First-principles data

| formula | space group | method | result |
|---|---|---|---|
| InCdLa₂ | No. 225 | r²SCAN | electrons per atom (filled shells, In 5s) 1.2; band centre from the Fermi level (filled shells, In 5s) -5.30 eV; electrons per atom (filled shells, In 5p) 2.3; band centre from the Fermi level (filled shells, In 5p) -1.28 eV |
| YSi | Cmcm | r²SCAN | absorption of a small sphere in water (400 to 700 nm) 14 μm²/μm³; absorption of a small sphere in water (700 to 1350 nm) 7.2 μm²/μm³ |